Simulation summary

compound & symmetry & theory & remark & result \\
\hline
Sn$_{5}$C & P3m1 & r2SCAN meta-GGA & doubtful & resistivity from phonons at 300 K (in the basal plane) 85.77 μΩ cm; resistivity from phonons at 300 K (along c) 348.6 μΩ cm; electron-phonon coupling constant λ 0.667; electrons' mean free path at 300 K 6.952 nm \\
Ge$_{5}$C & I-4m2 & DFT (PBEsol) & doubtful & resistivity at 300 K 54.0 μΩ cm \\